Simulation summary

1. CaPbI4 in P2/m: r2SCAN+rVV10 E_mix (ref. PbI₂ and CaI₂, both P-3m1) 0.193 meV per atom